Computed values

Task: estimate the r²SCAN result for Cd1 Mg1 S1 Te1 in Cm.
Answer: volume 28.9 Å³ per atom

Q: What does PET-OMAD-S (machine-learned potential) give for Al1 Ga1 In4 P4 Sb2 in Cm?
A: The bulk modulus is 59 GPa.

Task: estimate the r²SCAN result for a (1 0 1) slab of Al4 Ge2 La2 Ni1 in I4/mmm (film 4.1 angstroms in thickness).
Answer: density of states within about 0.2 eV of the Fermi level 0.891 states/eV per atom

Q: What does r2SCAN+D3(BJ) give for Bi substituting for Mo (next to 6 S) in TiMoS3Te in P3m1 (1 in 6)?
A: The density of states within about 0.4 eV of the Fermi level is 0.418 states/eV per atom.

Task: estimate the LDA result for NaBaSrO6I in F-43m.
Answer: hole mass (harmonic mean over directions) 1.488 m_e, shear modulus (Hill average) 58.16 GPa, Young's modulus (Hill average) 146.5 GPa, highest zone-centre vibration of the computed cell 752.7 cm⁻¹, Poisson's ratio (Hill average) 0.259 and longitudinal speed of sound in a polycrystal 5.522 km/s

Task: estimate the r²SCAN result for the (001) surface of Rh4Co in C2/m (16.8 Å film).
Answer: work function 4.84 eV

Task: estimate the r²SCAN result for the (110) surface of Ru2AuAl3 in P4/mmm (6.5 Å film).
Answer: work function 4.81 eV

Task: estimate the HSE result for a (1 0 0) slab of Ba1 Bi1 F1 Mg1 in P4/nmm (film 7.0 angstroms in thickness).
Answer: surface energy 0.60 J/m²